Calculated properties

| Formula | Symmetry | Method | Formation energy per atom [eV atom⁻¹] |
|---|---|---|---|
| NiHf(BO3)2 | R-3, no. 148 | r2SCAN+U | -2.76 |
| NbSeO4 | Pnma | HSE06+D3 | -1.80 |
| CaMg5Bi3 | P2/m, no. 10 | r2SCAN | -0.45 |
| SrTh2H6 | P4/nmm, no. 129 | r2SCAN | -0.57 |